stack of two Nb₂CuS₄ monolayers; r²SCAN+rVV10 (remark: this method failed a lab check: work of separation); work of adhesion (Wad) 0.394 J/m²
Im-3m Mo(110) on Fm-3m TiN(100); r²SCAN+rVV10; ideal work of separation (W_sep) 2.62 J/m²; shortest distance across the interface 2.17 angstrom; CPD 1.93 eV
film of cubic TiN(100) on cubic ZrO₂(110), fit 2; r²SCAN+rVV10 (remark: this method failed a lab check: work of separation); ideal work of separation (W_sep) 1.53 J/m²
film of fcc Ag(111) on cubic AuZn(111); r²SCAN+rVV10; ideal work of separation (W_sep) 2.14 J/m²; shortest distance across the interface 2.59 angstrom; CPD 0.0139 eV
film of cubic CoSi₂(110) on tetragonal Ba₂SnO₄(001); r²SCAN+rVV10 (remark: this method failed a lab check: work of separation); ideal work of separation (W_sep) 0.598 J/m²
film of fcc Ag(100) on cubic SrS(100); r²SCAN+rVV10 (remark: this method failed a lab check: work of separation); ideal work of separation (W_sep) 0.757 J/m²
film of cubic GaN(110) on SiC(110) [F4̄3m]; r²SCAN+rVV10; ideal work of separation (W_sep) 6.00 J/m²; shortest distance across the interface 1.79 angstrom; interfacial dipole shift -0.968 eV
film of hexagonal CdSe(101̄0) on cubic SrSe(100); r²SCAN+rVV10; ideal work of separation (W_sep) 0.447 J/m²; shortest distance across the interface 2.74 angstrom; interfacial dipole shift 1.53 eV
film of orthorhombic SiS₂(010) on cubic GaAs(100); r²SCAN+rVV10; ideal work of separation (W_sep) 0.309 J/m²; shortest distance across the interface 3.08 angstrom; interfacial dipole shift -0.673 eV
film of orthorhombic YF₃(101) on InSe(0001) [P6₃/mmc]; r²SCAN+rVV10; ideal work of separation (W_sep) 0.309 J/m²; shortest distance across the interface 2.86 angstrom; interfacial dipole shift 0.309 eV
film of fcc Cu(100) on orthorhombic Gd₃NbO₇(010); r²SCAN+rVV10 (remark: this method failed a lab check: work of separation); ideal work of separation (W_sep) 0.990 J/m²
film of orthorhombic ScGe₂(010) on cubic CeO₂(110); r²SCAN+rVV10 (remark: this method failed a lab check: work of separation); ideal work of separation (W_sep) 2.78 J/m²
film of half-Heusler ZrCoBi(110) on tetragonal CuInS₂(110); r²SCAN+rVV10; ideal work of separation (W_sep) 1.81 J/m²; shortest distance across the interface 2.25 angstrom; interfacial dipole shift -1.17 eV
film of cubic SiC₂N₄(100) on cubic YNiBi(110), fit 3; r²SCAN+rVV10; ideal work of separation (W_sep) 1.53 J/m²; shortest distance across the interface 1.98 angstrom; interfacial dipole shift 2.18 eV
film of trigonal AgScSe₂(101̄0) on monoclinic PbTi₃O₇(001); r²SCAN+rVV10; ideal work of separation (W_sep) 1.31 J/m²; shortest distance across the interface 1.99 angstrom; interfacial dipole shift 1.70 eV
film of MAX-phase V₂GaC(0001) on orthorhombic Ni₂Ge(001); r²SCAN+rVV10; ideal work of separation (W_sep) 4.84 J/m²; shortest distance across the interface 2.36 angstrom; CPD 0.128 eV
film of 1T-PtTe₂(0001) on tetragonal WSi₂(110); r²SCAN+rVV10; ideal work of separation (W_sep) 1.26 J/m²; shortest distance across the interface 2.66 angstrom; CPD 0.151 eV
film of L12 VRh₃(110) on rhombohedral AgScO₂(011̄2); r²SCAN+rVV10 (remark: this method failed a lab check: work of separation); ideal work of separation (W_sep) 2.10 J/m²
film of hexagonal Zr(101̄0) on hexagonal Hf(101̄0), fit 4; r²SCAN+rVV10; ideal work of separation (W_sep) 4.30 J/m²; shortest distance across the interface 3.11 angstrom; CPD -0.264 eV
film of orthorhombic CaZrO₃(001) on orthorhombic Ag₂SeO₄(011); r²SCAN+rVV10; ideal work of separation (W_sep) 1.35 J/m²; shortest distance across the interface 2.26 angstrom; interfacial dipole shift -0.0106 eV
film of B2 ErMg(110) on cubic YMg(110); r²SCAN+rVV10; ideal work of separation (W_sep) 2.29 J/m²; shortest distance across the interface 3.27 angstrom; CPD 0.0307 eV
film of bcc W(111) on tetragonal PdHg(110); r²SCAN+rVV10; ideal work of separation (W_sep) 3.22 J/m²; shortest distance across the interface 2.70 angstrom; CPD -0.214 eV
film of cubic SrO(100) on P-AuBr(001); r²SCAN+rVV10; ideal work of separation (W_sep) 0.332 J/m²; shortest distance across the interface 3.13 angstrom; interfacial dipole shift -0.771 eV
P-3m1 Sc2C(0001) on I4/m Nb5Te4(110); r²SCAN+rVV10; ideal work of separation (W_sep) 1.97 J/m²; shortest distance across the interface 2.77 angstrom; CPD 0.280 eV